Formula  Symmetry  Case  Theory  Result
hexagonal La2O3  P-3m1  Fe on La's site, charge 0, spin 5/2, about C3v symmetry  DD-PBE0 on HSE06 geometries  total spin population on the Fe atoms 4.17 electrons; total spin population on the La atoms 0.03 electrons; total spin population on the O atoms 0.80 electrons
monoclinic zirconium dioxide  P2_1/c, No. 14  iron replacing zirconium (Fe_Zr), -2 charge state, S = 2, near-C1 symmetry  DD-PBE0 on HSE06 geometries  total spin population on the Fe atoms 3.73 electrons; total spin population on the O atoms 0.25 electrons; total spin population on the Zr atoms 0.03 electrons